r²SCAN+rVV10 with HSE06 band edges run on monoclinic Cu₂GeSe₃(010) grown on cubic CdF₂(110) finished: valence offset (film less substrate) = 4.55 eV, conduction offset (film less substrate) = -0.196 eV
r²SCAN+rVV10 with HSE06 band edges run on fluorite CaF₂(110) grown on cubic Si(110), lattice match 2 finished: valence offset (film less substrate) = -6.68 eV, conduction offset (film less substrate) = 1.70 eV [measured: the interface of Si with CaF2: conduction band offset = 2.3 eV (CaF2's edge is the higher, film, (111) face, XPS)]